Simulation summary

| Crystal | System | Method | Remark | Zn 2p3/2 binding energy (referenced to the vacuum level of the adsorbate-free surface, calibrated to one measured line) [eV] |
|---|---|---|---|---|
| hydroxylated (0001) surface of wurtzite ZnO with 5.6 bridging OH groups per nm² | surface Zn atom (bonded to 3 O, and to O of the adsorbate; 1.3 Å below the adsorbate-free surface's top heavy atom; one of 2 alike) beside intact adsorbed CO2, adsorbed at a surface density of 0.92 × 10¹⁴ per cm² | PBEsol ΔSCF on r2SCAN+rVV10 geometries | the slab has an unscreened polarization field; the slab's own field lowers the top's lines by roughly 0.2 eV against the substrate's; its calibration, in a metal, may not carry over; a bond of the surface opens | 1024.18 |